First-principles data

[HSE06 on r²SCAN geometries] amorphous InGaO_x (In/Ga = 3/1), O atom (bonded to 4 In; 3.93 Å from the defect) at interstitial H (charge +1; as a hydroxyl; nearest metals In at 2.4 Å, In at 2.6 Å, In at 2.6 Å, In at 2.8 Å and In at 2.9 Å) (remark: such values missed their lab check; a learned potential made the glass): quadrupole coupling C_Q of ¹⁷O = -2.89 MHz
[r²SCAN on HSE06 geometries] h-boron nitride (#194), B on the N site adjacent to B on the N site, at the measured lattice, charge +1, spin 1/2, about Cs symmetry, nucleus: N with 3 B at 1.40 to 1.42 Å, 2.51 Å from the atom with the most spin (remark: in a test radical the isotropic part was over 25% off the all-electron value): isotropic ¹⁴N hyperfine coupling a = 4.98 MHz, axial ¹⁴N hyperfine coupling b (A∥ = a + 2b) = 4.92 MHz
[r²SCAN-D4/SMD//B3LYP-D4] the aqueous cleavage of the Si-Si bond of Si(SiH3)F2-SiH3 (a cluster model of silicon) by water, 2 further explicit waters, in pure water, associative path (remark: this method missed its lab check; the change with temperature is unreliable): log10 of the Eyring rate per bond in s⁻¹ (80 °C, in pure water) = -1.2, log10 of the Eyring rate per bond in s⁻¹ (160 °C, in pure water) = -0.2
[transition-state theory on r²SCAN+rVV10] MgSiO3 with an amorphous structure, reaction Mg-O + NH3 → Mg-NH2 + H-O of one molecule with one Mg-O bond, attack at Mg in 6-fold O coordination, breaking a typical 2.19 Å bond to O, which has 1 Si and 3 Mg nearest neighbors and bond angles of 90°, 90° and 99° with that bond (remark: not checked against measurements; a learned potential made the glass; other bonds change too; includes the molecule's move from another atom, where it may react more easily; leaves out any barrier to the bond's final parting; a higher saddle may lie on the way; no tunnelling or back reaction): log10 of the prefactor in s⁻¹ (including the zero-point term, 25 °C) = 15.7, log10 of the prefactor in s⁻¹ (including the zero-point term, 400 °C) = 14.2, log10 of the prefactor in s⁻¹ (including the zero-point term, 900 °C) = 13.9
[DFT (r2SCAN)] amorphous In-Ga-Zn oxide (In:Ga:Zn = 1:1:4), O atom (bonded to 1 In, 1 Ga and 1 Zn; 3.91 Å from the defect) at interstitial H (charge -1; as a hydroxyl; nearest metals Zn at 2.5 Å, In at 2.6 Å, Zn at 2.9 Å, In at 2.9 Å and Zn at 3.4 Å) (remark: not checked against measurements; a learned potential made the glass; metals trap two of the electrons, and in HSE06 such forms are almost never as stable as charge +1; includes a lasting rearrangement of the glass; without the cell's charged background, about 0.2 eV higher per unit of positive charge; with the core hole its sign may differ): initial-state O 1s binding-energy shift (relative to its element's mean in the defect-free film) = -0.42 eV, initial-state O 1s binding-energy shift (relative to the same atom without the defect) = 0.04 eV
[r²SCAN+rVV10] H/β-Si3N4(10-10) (1.5 adatoms per nm² on the initially bare surface), surface area of 1.32 nm² per cell: shift of the vacuum level from the unmodified surface (against the potential deep in the slab) = -0.33 eV
[ωB97X-D3(BJ)] gaseous MgCp(SiMe3)⁻, doublet, anion of: (cyclopentadienyl)(trimethylsilyl)magnesium (remark: the ion is at best metastable): Hirshfeld charge on the Mg atom = 0.04 e, Hirshfeld charge on the cyclopentadienyl ligand = -0.55 e, Hirshfeld charge on the trimethylsilyl ligand = -0.49 e, Hirshfeld spin population on the Mg atom = 0.66, Hirshfeld spin population on the cyclopentadienyl ligand = 0.15, Hirshfeld spin population on the trimethylsilyl ligand = 0.19
[hybrid DFT (HSE06)] α-Al2O3 (R-3c), La on Al's site next to Y on Al's site, charge +1, spin 1/2, about C1 symmetry, nucleus: O with 4 Al at 1.86 to 1.98 Å, 2.61 Å from the atom with the most spin: isotropic ¹⁷O hyperfine coupling a = -2.49 MHz, axial ¹⁷O hyperfine coupling b (A∥ = a + 2b) = -3.62 MHz, quadrupole coupling eQVzz/h of ¹⁷O = 2.29 MHz, field-gradient asymmetry η = 0.58, net spin on the atom (in its Voronoi cell) = 0.018 electrons, net p spin on the atom (in its PAW sphere) = 0.017 electrons
[r²SCAN+rVV10] Ru(0001), with a quarter layer of O in hcp hollows (2×2), band of the twist of CH2 bonded to C and Ru (mixed with the C-C stretch of CH bonded to two C and Pt; bend of CH bonded to two C and Pt; one mode per cell) at the reacting site after the step Pt(MeCp)Me3 → C9H15Pt* + H* (Pt(MeCp)Me3 dissociates at a C-H bond of the ring's methyl), in-plane cell area of 1.0 nm² (remark: not checked against measurements; the product may have lower forms): infrared intensity (per cell, field normal to the surface) = 1.9 km/mol
[HSE06//r²SCAN+rVV10] originally adsorbate-free diamond(100) with rows of non-buckled dimers in 2×1 order, with 4.0 Cl nm⁻² added by adsorption, surface area of 1.01 nm² per cell (remark: r2SCAN+rVV10 missed its lab check on level shifts; r2SCAN+rVV10's magnetism here may be an artefact): shift of the vacuum level from the unmodified surface (against the potential deep in the slab) = 0.14 eV
[DFT (r2SCAN)] Ti on Hf's site near the interface of monoclinic HfO2(001) on amorphous SiO2, 0.8 Å into the monoclinic HfO2 from interface 2, at a site bonded to 7 O, Fermi level at the VBM of monoclinic HfO2, against hcp Ti and hcp Hf (remark: one site in one model; a lower electronic state wasn't relaxed; not checked against measurements): formation energy (charge -2) = 10.94 eV
[DFT (LDA)] SrTiO3 (perovskite, 8 f.u. cell, 1 Ga in place of Ti, 1 F in place of O), most stable of the arrangements considered, mechanically free, symmetry Pm, pseudocubic a, b, c from shortest to longest (remark: the same calculation in r2SCAN+rVV10 missed its lab check; the cell is polar, so this may be a frozen ferroelectric's response; omits the quantum motion that keeps real SrTiO3 non-polar): soft-mode share of the ionic permittivity along c = 0.18
[RPBE on r²SCAN geometries] trinickel silicide (#221), dissolved Ru, element-rich limits at μ_i = μ_i(pure element) or where a vacancy formation energy reaches zero, other compounds neglected (remark: the same calculation in r2SCAN missed its lab check; this route is in doubt): equilibrium activation energy of diffusion by Ni vacancies, from its most stable site (Ni-rich) = 2.36 eV, equilibrium activation energy of diffusion by Ni vacancies, from its most stable site (Si-rich) = 1.79 eV
[r²SCAN+rVV10] isolated Al adatom at the B-type step (triangular microfacet) on Au(111) (remark: this method missed its lab check on barriers; the adatom is metastable, as it's lower once it enters or rearranges the surface; a lower route may have been missed): hopping barrier along the step's foot = 0.185 eV
[harmonic transition-state theory on r²SCAN+rVV10//rev-vdW-DF2] the reaction Al(MeCp)* → Al* + (MeCp)* on Al-terminated D023-ZrAl3(110) (remark: the same calculation in rev-vdW-DF2 missed its lab check on barriers; DFT didn't follow the whole path): log10 of the forward rate constant in s⁻¹ (200 °C) = 4.9, log10 of the forward rate constant in s⁻¹ (300 °C) = 6.2, log10 of the forward rate constant in s⁻¹ (400 °C) = 7.2, log10 of the backward rate constant in s⁻¹ (300 °C, per site at unit coverages) = 6.0, log10 of the reaction probability per collision from the gas (300 °C) = 0.0
[PBEsol on HSE06 geometries] hexagonal lanthanum oxide (#164), N replacing O adjacent to Al replacing La, charge +2, spin 1/2, on the O site with 4 La at a mean 2.39 Å, about C1 symmetry, nucleus: La with 7 O at 2.39 to 2.75 Å, 5.42 Å from the atom with the most spin: net spin on the atom (in its Voronoi cell) = 0.002 electrons
[PBEsol ΔSCF on r²SCAN+rVV10 geometries] (-111)-oriented monoclinic HfO2 with a hydroxylated surface holding 2.3 terminal OH, 2.3 bridged OH and 2.3 H2O per square nanometre, C atom (in C8H25N4Sn; bonded to 3 H and N; C-N 1.47 Å; one of 2 alike) of reacted Sn(NMe2)4 (turned into C8H25N4Sn (with H from the slab, on Hf and O)), θ = 0.76 nm⁻² (remark: not checked against measurements; other products may be lower): core-level C 1s binding-energy shift (relative to C bonded to 3 H and N in gaseous Sn(NMe2)4) = -0.22 eV
[DFT (r2SCAN)] interstitial O near the interface of amorphous HfO2 on amorphous In2O3, 5.0 Å into the amorphous In2O3 from interface 2, bonded to 2 In + 1 O at charge +2, bonded to 3 In at charge -2, Fermi level at the VBM of amorphous In2O3, against O2 molecules (remark: one site in one model; includes a wider rearrangement of the stack; not converged with the cell's size; not checked against measurements): formation energy (charge -1) = 2.05 eV, formation energy (charge -2) = 2.98 eV
[r²SCAN + Kubo-Greenwood on PBEsol geometries] Cu2Al3 (#164), antisite disorder, long-range order parameter S = 0.00, with 1 fully ordered and 0 fully disordered, static lattice, directionally averaged (remark: not checked against measurements; the lattice partly rebuilt itself on relaxing; a cell changed shape, which a film might not allow; not fully relaxed): residual resistivity = 58.0 μΩ cm
[r²SCAN+rVV10] OH-terminated α-cristobalite SiO2(101) with 4.9 single Si-OH groups per nm², band of the O-H stretch of OH bonded to Si (one mode per cell) at the reacting site after the step In-O-H* + HfCl4 → In-O-HfCl3* + HCl (earlier: InMe3 binds at O-H and loses Me as CH4, then H2O replaces the grafted group's Me with OH, releasing CH4 (twice)), in-plane cell area of 1.6 nm² (remark: the product may have lower forms): mean length of the stretching bonds = 0.961 Å, Cartesian force constant between the bond's two atoms (along the bond) = 50.1 eV/Å²
[r²SCAN+rVV10] monoclinic ZrO2(-111) hydroxylated to 4.5 bridged OH groups/nm², N atom (in C4H13HfN2O; bonded to 2 C and Hf, and to Zr of the surface) of the adsorbed product of the step O-Hf(NMe2)3* + H2O → O-Hf(NMe2)2(OH)* + HNMe2 (earlier: Hf(NMe2)4 binds at O-H and loses NMe2 as HNMe2), θ = 0.75 nm⁻² (remark: the product may have lower forms): shortest bond length N-C = 1.46 Å, longest bond length N-C = 1.47 Å, bond length N-Hf = 2.16 Å, bond length N-Zr (to the surface) = 2.44 Å, height above the adsorbate-free surface's top heavy atom = 1.0 Å
[RPBE ΔSCF on r²SCAN+rVV10 geometries] bare θ-TaN(0001), ending in Ta, surface Ta atom (bonded to H and 3 N, and to O of the adsorbate; level with the adsorbate-free surface's top heavy atom) beside reacted hexafluoroacetylacetone (enol) (split into C5HF6O2 (on Ta) and H (on Ta)), θ = 1.12 nm⁻² (remark: its lab check passed, but had no case like this; the surface is metastable, as it has a lower form; other products may be lower): core-level Ta 4f7/2 binding-energy shift (relative to the substrate's own line) = -0.31 eV
[DFT (LDA)] wurtzite AlN co-doped with B (12.5% of cation sites) and La (12.5% of cation sites), stress-free, one Al36B6La6N48 SQS, homogeneous ferroelectric reversal along the path through the layered-hexagonal nonpolar reference (remark: not checked against measurements): switching barrier = 249.5 meV per formula unit, energy of the reversed state relative to the start, with the dopants left in place = -24.6 meV per formula unit, spontaneous polarization (half the charge switched along c) = 130.5 μC/cm²
[DFT (r2SCAN)] interstitially incorporated Ir in H-containing amorphous SiOCN (11% H), q = -1, midgap Fermi level, mean over the most stable site in each supercell (remark: not checked against measurements; the glass is a bond-switching model): solution energy (against bulk Ir) = 2.82 eV, solution energy (against a free Ir atom) = -4.28 eV